First-principles data

At the HSE06+D3 level, monoclinic Te2PtS6 in C2/m (uniaxial strain ε = -0.75% along [010]) shows a mean atomic volume of 24.3 Å3/atom.
According to PBEsol, monoclinic Au3Ag4In2 in C2/m has a cell length a of 9.467 Å, a unit-cell edge length b of 4.094 Å, a c lattice constant of 8.800 Å, a calculated density of 13.07 g cm⁻³, a mean nearest-neighbour distance of 2.872 Å and an angle β between the conventional lattice vectors a and c of 111.1 deg.